First-principles data

amorphous In-Ga-Zn oxide (In:Ga:Zn = 1:3:2), In atom (neighbours O at 2.01, 2.12, 2.17 and 2.59 Å; H at 1.69 Å; nearest metal Ga at 3.07 Å; 1.7 Å from the defect) at an O vacancy holding two H (charge 0; as two H on metals; the missing O was bonded to 2 In and 1 Ga; nearest metals In at 1.8 Å, Ga at 1.8 Å, In at 2.3 Å, Ga at 3.1 Å and Ga at 3.2 Å)
functional: DFT (r2SCAN)
remark: not checked against measurements; a learned potential made the glass; with the core hole its sign may differ
initial-state indium 1s core-electron binding energy minus its mean value in the film without defects: 0.35 eV
ΔE_B(In 1s, initial state) with respect to the same site in the defect-free cell: 0.15 eV

amorphous indium gallium zinc oxide with an atomic ratio of In:Ga:Zn = 3:2:1, In atom (with a share of the trapped electrons; neighbours O at 2.04, 2.18, 2.19 and 2.50 Å; nearest metal Ga at 2.94 Å; 4.62 Å from the defect) at an O vacancy holding one H (charge -1; as H on metal; the missing O was bonded to 2 In and 2 Ga; nearest metals In at 2.0 Å, In at 2.3 Å, Ga at 2.3 Å, Ga at 2.3 Å and In at 2.9 Å)
functional: DFT (r2SCAN)
remark: not checked against measurements; a learned potential made the glass; it may ionize in a larger cell; metals trap two of the electrons, and in HSE06 such forms are almost never as stable as charge +1; without the cell's charged background, about 0.2 eV higher per unit of positive charge; with the core hole its sign may differ
initial-state indium 1s core-electron binding energy minus its mean value in the film without defects: -0.10 eV
ΔE_B(In 1s, initial state) with respect to the same site in the defect-free cell: -0.24 eV

amorphous InGaZnO4 of low density (5.53 g/cm³), In atom (bonded to 6 O; to 5 O without the defect; 2.70 Å from the defect) at interstitial H (charge -1; as a hydroxyl; nearest metals In at 2.5 Å, In at 2.7 Å, Zn at 2.7 Å, In at 2.7 Å and In at 2.9 Å)
functional: DFT (r2SCAN)
remark: not checked against measurements; a learned potential made the glass; metals trap two of the electrons, and in HSE06 such forms are almost never as stable as charge +1; includes a lasting rearrangement of the glass; without the cell's charged background, about 0.2 eV higher per unit of positive charge; with the core hole its sign may differ
initial-state indium 1s core-electron binding energy minus its mean value in the film without defects: -0.49 eV
ΔE_B(In 1s, initial state) with respect to the same site in the defect-free cell: -0.15 eV

amorphous indium gallium zinc oxide with an atomic ratio of In:Ga:Zn = 2:1:1, In atom (bonded to 5 O; 3.47 Å from the defect) at interstitial H (charge -1; as H on metal; nearest metals In at 1.9 Å, In at 1.9 Å, In at 2.9 Å, Zn at 3.3 Å and Ga at 3.4 Å)
functional: DFT (r2SCAN)
remark: not checked against measurements; a learned potential made the glass; usually not the lowest form at this charge; without the cell's charged background, about 0.2 eV higher per unit of positive charge; with the core hole its sign may differ
initial-state indium 1s core-electron binding energy minus its mean value in the film without defects: -0.04 eV
ΔE_B(In 1s, initial state) with respect to the same site in the defect-free cell: 0.17 eV

amorphous indium gallium zinc oxide with an atomic ratio of In:Ga:Zn = 4:2:3, In atom (bonded to 5 O; 3.93 Å from the defect) at an O vacancy holding two H (charge +2; as one H on metal and a hydroxyl; the missing O was bonded to 1 In, 1 Ga and 2 Zn; nearest metals Ga at 1.8 Å, Zn at 2.1 Å, In at 2.5 Å, Zn at 2.9 Å and Zn at 3.5 Å)
functional: DFT (r2SCAN)
remark: not checked against measurements; a learned potential made the glass; without the cell's charged background, about 0.2 eV higher per unit of positive charge; with the core hole its sign may differ
initial-state indium 1s core-electron binding energy minus its mean value in the film without defects: 0.31 eV
ΔE_B(In 1s, initial state) with respect to the same site in the defect-free cell: 0.13 eV

amorphous form of In2O3, In atom (bonded to 5 O and 1 H; to 6 O without the defect; 1.96 Å from the defect) at an O vacancy holding two H (charge +2; as one H on metal and a hydroxyl; the missing O was bonded to 4 In; nearest metals In at 2.0 Å, In at 2.1 Å, In at 2.7 Å, In at 2.8 Å and In at 3.8 Å)
functional: DFT (r2SCAN)
remark: not checked against measurements; a learned potential made the glass; without the cell's charged background, about 0.2 eV higher per unit of positive charge; with the core hole its sign may differ
initial-state indium 1s core-electron binding energy minus its mean value in the film without defects: 0.74 eV
ΔE_B(In 1s, initial state) with respect to the same site in the defect-free cell: 0.47 eV

amorphous indium gallium zinc oxide with an atomic ratio of In:Ga:Zn = 3:1:2, In atom (with a share of the trapped electrons; neighbours O at 2.09, 2.17, 2.31, 2.42 and 2.45 Å; nearest metal In at 3.03 Å; 1.65 Å from the defect) at an O vacancy (charge 0; the missing O was bonded to 2 In and 1 Ga; nearest metals In at 1.5 Å, In at 1.6 Å, Ga at 2.9 Å, Ga at 3.1 Å and In at 3.4 Å)
functional: DFT (r2SCAN)
remark: not checked against measurements; a learned potential made the glass; it may ionize in a larger cell; includes a lasting rearrangement of the glass; with the core hole its sign may differ
initial-state indium 1s core-electron binding energy minus its mean value in the film without defects: 0.34 eV
ΔE_B(In 1s, initial state) with respect to the same site in the defect-free cell: -0.09 eV

non-crystalline In-Ga oxide of metal composition In:Ga = 1:1, In atom (bonded to 6 O; 3.64 Å from the defect) at interstitial H (charge -1; as H on metal; nearest metals In at 1.9 Å, In at 2.3 Å, In at 2.7 Å, In at 3.2 Å and Ga at 3.4 Å)
functional: DFT (r2SCAN)
remark: not checked against measurements; a learned potential made the glass; usually not the lowest form at this charge; without the cell's charged background, about 0.2 eV higher per unit of positive charge; with the core hole its sign may differ
initial-state indium 1s core-electron binding energy minus its mean value in the film without defects: -0.33 eV
ΔE_B(In 1s, initial state) with respect to the same site in the defect-free cell: 0.03 eV

amorphous indium gallium zinc oxide with an atomic ratio of In:Ga:Zn = 10:1:1, In atom (bonded to 6 O; 3.96 Å from the defect) at an O vacancy holding one H (charge -1; as H on metal; the missing O was bonded to 2 In and 1 Ga; nearest metals Ga at 2.0 Å, In at 2.7 Å, In at 3.0 Å, In at 3.1 Å and In at 3.4 Å)
functional: DFT (r2SCAN)
remark: not checked against measurements; a learned potential made the glass; it may ionize in a larger cell; metals trap two of the electrons, and in HSE06 such forms are almost never as stable as charge +1; includes a lasting rearrangement of the glass; without the cell's charged background, about 0.2 eV higher per unit of positive charge; with the core hole its sign may differ
initial-state indium 1s core-electron binding energy minus its mean value in the film without defects: -0.04 eV
ΔE_B(In 1s, initial state) with respect to the same site in the defect-free cell: 0.10 eV

amorphous indium gallium zinc oxide with an atomic ratio of In:Ga:Zn = 5:1:6, In atom (bonded to 6 O; 2.73 Å from the defect) at interstitial H (charge +1; as a hydroxyl; nearest metals Zn at 2.6 Å, In at 2.7 Å, In at 2.7 Å, In at 2.9 Å and Zn at 2.9 Å)
functional: DFT (r2SCAN)
remark: not checked against measurements; a learned potential made the glass; without the cell's charged background, about 0.2 eV higher per unit of positive charge; with the core hole its sign may differ
initial-state indium 1s core-electron binding energy minus its mean value in the film without defects: 0.23 eV
ΔE_B(In 1s, initial state) with respect to the same site in the defect-free cell: 0.14 eV

amorphous indium gallium zinc oxide with an atomic ratio of In:Ga:Zn = 1:1:2, In atom (bonded to 6 O; 2.80 Å from the defect) at interstitial H (charge +1; as a hydroxyl; nearest metals Zn at 2.3 Å, In at 2.6 Å, In at 2.8 Å, Ga at 2.8 Å and Zn at 3.3 Å)
functional: DFT (r2SCAN)
remark: not checked against measurements; a learned potential made the glass; without the cell's charged background, about 0.2 eV higher per unit of positive charge; with the core hole its sign may differ
initial-state indium 1s core-electron binding energy minus its mean value in the film without defects: 0.06 eV
ΔE_B(In 1s, initial state) with respect to the same site in the defect-free cell: 0.34 eV

amorphous In-Zn oxide (In:Zn = 1:3), In atom (bonded to 5 O; 3.83 Å from the defect) at an O vacancy holding one H (charge +1; as H on metal; the missing O was bonded to 2 In and 2 Zn; nearest metals In at 2.1 Å, Zn at 2.2 Å, In at 2.5 Å, Zn at 2.7 Å and Zn at 2.7 Å)
functional: DFT (r2SCAN)
remark: not checked against measurements; a learned potential made the glass; without the cell's charged background, about 0.2 eV higher per unit of positive charge; with the core hole its sign may differ
initial-state indium 1s core-electron binding energy minus its mean value in the film without defects: 0.17 eV
ΔE_B(In 1s, initial state) with respect to the same site in the defect-free cell: 0.06 eV